Computed values

Crystal  Space group  Method  Remark  Alloy formation enthalpy from the Cm parent compounds InGa₂AlO₆ and InGa₂ScO₆ [meV/atom]
In₂Ga₄ScAlO₁₂  P1  PBE  doubtful: it includes the strain energy of another functional's geometry  5.586